Simulation summary

We ran harmonic transition-state theory on r²SCAN+rVV10//rev-vdW-DF2 on the surface reaction MoCl(ads) + H(ads) → Mo(ads) + HCl(ads) on Mo(111) (remark: the same calculation in rev-vdW-DF2 missed its lab check on barriers; freeing the products takes more than this barrier; the saddle is mainly another motion than the bond's breaking; a reactant or product has no intact minimum) and found that its log10 k_fwd (s⁻¹ per site, unit coverages) at 200 °C is -16.1, its log10 k_fwd (s⁻¹ per site, unit coverages) at 300 °C is -10.8 and its log10 k_fwd (s⁻¹ per site, unit coverages) at 400 °C is -7.0.

We ran PBEsol on HSE06 geometries on W on In's site next to a vacancy of In in InGaZnO4 (P2/m) (Ga and Zn ordered in rows, charge +1, spin 1/2, on the In site with 6 O at a mean 2.19 Å and the In site with 6 O at a mean 2.19 Å, about C1 symmetry, nucleus: In with 6 O at 2.14 to 2.22 Å, 5.06 Å from the atom with the most spin) and found that its spin density integrated over the atom's Voronoi cell is 0.000 electrons.

We ran PBE0-D3(BJ)//ωB97X-D3(BJ) on the gas-phase dissociation ZrCl4(SMe2) → ZrCl3(SMe2) + Cl (remark: not checked against measurements) and found that its dissociation energy at 0 K is 4.66 eV.

When an unsupported (100) film with a thickness of 1.02 nm, made of RuSi (ruthenium monosilicide) (Pm-3m) (7 atomic layers, both faces Si-terminated) is calculated with r2SCAN meta-GGA (remark: magnetic here, unlike the bulk, perhaps spuriously), the separation of atomic planes 1 and 2 from the top after relaxation is 1.480 angstrom, the separation of atomic planes 2 and 3 from the top after relaxation is 1.439 angstrom and the separation of atomic planes 3 and 4 from the top after relaxation is 1.477 angstrom.

When Lu5Pt3 (P63/mcm) (r2SCAN structure) is calculated with r²SCAN + spin-orbit coupling + Boltzmann transport with a constant mean free path (remark: not checked against measurements), the transverse orbital magnetoresistance ratio averaged over three axes for field times mean free path of 100 T nm is 2.2 %, the transverse orbital magnetoresistance ratio averaged over three axes for field times mean free path of 1000 T nm is 57 %, the longitudinal orbital magnetoresistance Δρ/ρ at Bℓ = 100 T nm, averaged over three axes is 0.96 % and the longitudinal orbital magnetoresistance Δρ/ρ at Bℓ = 1000 T nm, averaged over three axes is 22 %.

We ran LAK ΔSCF on r²SCAN geometries on an In atom (neighbours O at 2.15, 2.25, 2.31, 2.38 and 2.43 Å; H at 1.85 Å; nearest metal Zn at 2.90 Å; 1.74 Å from the defect) at an O vacancy holding one H (charge -1; as H on metal; the missing O was bonded to 3 In and 1 Zn; nearest metals In at 1.7 Å, Zn at 2.1 Å, In at 2.5 Å, In at 2.6 Å and In at 3.4 Å) in In-Ga-Zn oxide (amorphous, 5:1:3 metal atomic ratio) (remark: not checked against measurements; a learned potential made the glass; it may ionize in a larger cell; metals trap two of the electrons, and in HSE06 such forms are almost never as stable as charge +1; without the cell's charged background, about 0.2 eV higher per unit of positive charge) and found that its XPS chemical shift ΔE_b of the In 3d level relative to its mean in the defect-free film is 0.10 eV.

When the gas-phase ion-pair formation e⁻ + Te(NH2)(NEtMe) → Te(NEtMe)⁺ + NH2⁻ + e⁻ is calculated with CCSD(T)//ωB97X-D3(BJ) (remark: not checked against measurements; a ground state's spin is unsure), the thermodynamic energy threshold E_thr at 0 K is 8.77 eV.

When Ta_Y in cubic yttrium(III) oxide (Ia-3) (on the 24d site with 6 O neighbours at a mean 2.28 Å) is calculated with DD-RSH-CAM (remark: spin-orbit coupling matters here, and is left out; less sure for a partly filled d or f shell; a charge may not be stable; the host's gap may be too wide), the (+2/+1) level relative to the valence band maximum is 5.64 eV, the (+2/+1) level's depth below the conduction band minimum is 1.44 eV, the (+1/0) level relative to the valence band maximum is 5.73 eV and the (+1/0) level's depth below the conduction band minimum is 1.35 eV.

We ran optB88-vdW//r²SCAN+rVV10 on the reaction MoCl5 → MoCl4* + Cl* at a full inhibitor layer of acetic acid (bound by AcOH + OH* → C2H3O2* + H2O; 3.8 per nm²), less one molecule per cell, on amorphous RuO2 film on Ru(0001) bearing 3.8 OH/nm² (model of the native oxide on Ru) (1.57 nm² cell) (remark: not checked against measurements; its electronic state is in doubt; one patch of a glass that a learned potential made; the reference layer relaxed to a lower form) and found that its transition-state level, with the zero of energy at the separated reactants is -1.54 eV, its transition-state energy relative to the adsorbed state is 0.30 eV, its ΔE_TS, inhibited minus uninhibited surface, each at its best site is 0.45 eV and its E(adsorbed products) − E(separated reactants) is -1.87 eV.

We ran DD-RSH-CAM on W_Zr in ZrO2 (zirconium oxide) (Pca21) and found that its emission FWHM at 300 K for hole capture in charge state +1 is 0.73 eV.

When polar orthorhombic (space group No. 29) ZrO2 co-substituted with Y (6.25% of cation sites) and Ge (3.12% of cation sites) plus compensating O-site vacancies (1.56% of O sites) (stress-free, one quasi-random Zr29Y2GeO63 cell) is calculated with r²SCAN+rVV10 (remark: not checked against measurements), the Hill-averaged bulk modulus is 200 GPa and the arithmetic mean of the Voigt and Reuss shear moduli is 91 GPa.

When the gas-phase reaction Ti(OMe)3(OtBu) → Ti(OH)(OMe)3 + Me2C=CH2 is calculated with transition-state theory on PBE0-D3(BJ) (remark: not checked against measurements), the log10 of the high-pressure-limit rate constant in s⁻¹ at 200 °C is -11.1, the log10 of the high-pressure-limit rate constant in s⁻¹ at 300 °C is -6.8 and the log10 of the high-pressure-limit rate constant in s⁻¹ at 400 °C is -3.7.

We ran HSE06+rVV10 on r²SCAN+rVV10 geometries on Pt single atom on a free-standing 1H-MoTe2 monolayer with a single O-for-Te substitution in the top Te layer (remark: the same calculation in r2SCAN+rVV10 missed its lab check) and found that its binding energy at the most stable site, relative to the free atom (positive = bound) is 4.12 eV, its transition-state energy for penetration relative to the free atom is -2.60 eV, its energy relative to an adatom on the pristine sheet at its deepest site is -0.61 eV and its energy of the penetration transition state referenced to the adatom on the pristine sheet is 0.90 eV.

We ran r²SCAN+rVV10//rev-vdW-DF2 on the reaction Al(N(CH3)2)(Cp)* → Al(Cp)* + N(CH3)2* on Al-terminated RuAl(100) (remark: this method puts whole depositions too far uphill) and found that its ΔE_rxn (species adsorbed separately) is 1.14 eV.

When interstitial N at the coincidence interface of B20 CoSi(001) with Ti(0001) (one solute atom per 1.15 nm², matched at 6:15 surface cells, rotated by 0°, Ti strained by 3.4% and -0.5%) is calculated with r2SCAN meta-GGA (remark: this method missed its lab check; an idealized interface, with no sites tried inside the Ti; the partner has distorted; the host has moments that may be an artifact; the interface was relaxed in a higher electronic state; the conductor would break within itself first), the Rice-Wang change in work of separation per solute atom, solute on the CoSi fracture surface (negative if embrittling) is 2.53 eV and the W_sep(segregated) − W_sep(clean) per unit area, solute on the CoSi fracture surface is 0.35 J m⁻².

We ran r2SCAN meta-GGA on the Rh (fcc) Sigma 21 (4-21)/[11-2] symmetric tilt grain boundary (remark: not checked against measurements) and found that its work of separation into two free surfaces is 4.01 J m⁻².

When the solution-phase reaction CH3C(O)OOH + GeH(GeH3)3 → CH3COOH + Ge(OH)(GeH3)3 (solvent: water) (undissociated molecules at 1 mol/L in pure water, no explicit solvent) is calculated with PBE0-D3(BJ)/SMD//B3LYP-D4 (remark: checked against only a few measurements), the change in Gibbs energy on reaction at 25 °C is -344.7 kJ/mol.

We ran r2SCAN meta-GGA on alpha2-Au3Zn (r2SCAN structure, axes c < b < a) and found that its areal ballistic conductance for transport normal to the (001) plane is 0.404 ×10¹⁵ S/m², its areal ballistic conductance for transport normal to the (100) plane is 0.348 ×10¹⁵ S/m², its areal ballistic conductance for transport normal to the (010) plane is 0.416 ×10¹⁵ S/m², its areal ballistic conductance for transport normal to the (110) plane is 0.416 ×10¹⁵ S/m², its areal ballistic conductance for transport normal to the (101) plane is 0.403 ×10¹⁵ S/m² and its areal ballistic conductance for transport normal to the (011) plane is 0.422 ×10¹⁵ S/m².

We ran ωB97M-V/C-PCM//B3LYP-D4 with no outer waters on the reaction [Ca(H2O)9]²⁺ + Cl⁻ ⇌ [CaCl(H2O)6]⁺ + 3 H2O in aqueous solution (remark: the same calculation in ωB97M-V/SMD missed its lab check) and found that its log₁₀ K_bind (25 °C) is 3.1.

When the gas-phase dissociative electron attachment e⁻ + AlCl(NHtBu) → Al(NHtBu) + Cl⁻ is calculated with PBE0-D3(BJ)//ωB97X-D3(BJ) (remark: not checked against measurements), the thermodynamic energy threshold E_thr at 0 K is -0.07 eV.

We ran B3LYP-D4/C-PCM on the third transition state in the aqueous cleavage of the Si-O bond of Si(OSiH3)2F-OSiH3 (a cluster model of SiO2) by F⁻ (3 further explicit waters, etchant at 1 mol/L, associative path; at this point: 3 H transfers) and found that its interatomic distance r(Si-O) for the bond to the departing group is 1.826 angstrom and its imaginary frequency magnitude is 586 cm⁻¹.

When Hf0.5Zr0.5O2:Ti (Pca2₁, Ti on 6.25% of cation sites) (stress-free, one quasi-random Hf15Zr15Ti2O64 cell, uniform polarization reversal with the polar and spacer layers swapping roles) is calculated with DFT (PBEsol) (remark: not checked against measurements; another path to the same state is lower), the ferroelectric switching barrier is 75.8 meV per formula unit.

When an O atom (bonded to 4 Zn; 2.66 Å from the defect) at interstitial H (charge -1; as H on metal; nearest metals Zn at 1.7 Å, Zn at 1.7 Å, In at 2.6 Å, Zn at 2.8 Å and Zn at 3.0 Å) in a-In-Zn-O (cation ratio In:Zn = 1:3) is calculated with LAK on r²SCAN geometries (remark: such values missed their lab check; a learned potential made the glass; usually not the lowest form at this charge; includes a lasting rearrangement of the glass), the ¹⁷O quadrupolar coupling constant C_Q is 2.36 MHz.

We ran r2SCAN meta-GGA on a Ga atom (bonded to 5 O at 1.85 to 2.04 Å) (the lower in coupling of 2 such) in In-Ga-Zn oxide (amorphous, 1:2:1 metal atomic ratio) (defect-free, quenched sample 2) (remark: such values missed their lab check; a learned potential made the glass) and found that its NQCC C_Q for Ga-71 is -4.9 MHz and its EFG asymmetry parameter η is 0.79.